[r2SCAN] MnPd5In4 in P4/mmm: absorptive part of the interband relative permittivity at 3 eV = 8.1, absorptive part of the interband relative permittivity at 5 eV = 7.1
[r2SCAN] SrZnCr2O8 in R-3, rhombohedral: C15 = -3.2 GPa